## interstitial hydrogen near the interface between amorphous HfO2 and the underlying amorphous InGa3Zn2O8, depth of 6.3 Å in amorphous InGa3Zn2O8 from interface 1, 1 O neighbor(s) in charge state +1, 1 Ga and 1 Zn neighbor(s) in charge state -1
HSE06 results
remark: one site in one model; shallow levels aren't counted; includes a wider rearrangement of the stack
charge state stable throughout the band gap of amorphous InGa3Zn2O8: 1 e